Simulation summary

crystal	symmetry	system	method	remark	result	lab value
Bi₂Se₃	R3̄c	-	HSE06	-	calculated energy gap 1.1 eV	Bi2Se3 (tetradymite, R-3m): band gap 0.27 eV (298 K)
Mg₂HgCd₃S₃Te₃	P31m	-	vdW-DF-C09	-	directionally averaged hole effective mass (harmonic mean) 0.264 m0; Voigt–Reuss–Hill shear modulus 10.39 GPa; VRH Young's modulus 29.19 GPa; highest Γ-point phonon frequency of the simulation cell 361.6 cm-1; ν_VRH 0.405; polycrystalline longitudinal elastic wave velocity vl 3.553 km/s	-
InSbSSe₂	P3m1	[112̄0], [11̄00] shear strain component = +4.5%	rVV10	without LO-TO splitting	ω_max(Γ) 216 cm-1	-
TaAuCo	P6₃/mmc	-	PBEsol	-	bulk modulus B0 234 GPa	-
Sr₂CaRuO₆	I4/m	-	r2SCAN+D3(BJ)-ATM	-	magnetization M 0.2 μB per atom	-
Sc₂Ag₃	I4/mmm	-	r2SCAN	-	cell volume per atom 19 Å³/atom	-
CrSbF₆	R3̄	-	HSE06	doubtful: it relaxed to a cell whose proportions differ from the given one's by over 8%	lowest optical-branch frequency at the BZ center (negative for an imaginary mode) 58.62 cm-1	-
Al₂Ga₂P₃As	P3m1	-	HSE06	without LO-TO splitting	ω_max(Γ) 451 cm-1	-
MgHgSn₂As₄	I4̄	-	MVS	-	calculated direct gap Eg,dir 1.210 eV	-
AlNbO₄	P2/c	-	r2SCAN	-	lowest optical-branch frequency at the BZ center (negative for an imaginary mode) 155.9 cm-1; average high-frequency dielectric constant 4.634; zero-frequency electronic refractive index (directional average) 2.153	-
Ti2Au2CuZnAl2	P-4m2	-	PBEsol	without LO-TO splitting	ω_max(Γ) 287 cm-1	-
ScZr₂Al	I4/mmm	-	TM	-	mean density of states in a window of roughly ±0.2 eV centred on EF 1.105 states/eV per atom; Fermi velocity averaged over the Fermi surface 3.158 10⁵ m/s	-